{"compound": "α-quartz SiO2", "space_group": "P3221", "experimental value": "static permittivity = 4.5 (quartz, at 1.8 GHz)", "method": "r²SCAN+D3(BJ)-ATM", "static k value": 4.5}
{"compound": "InBN2", "space_group": "P3m1", "system": "on the lattice of GaBN2", "method": "DFT-PBEsol", "static k value": 13.9}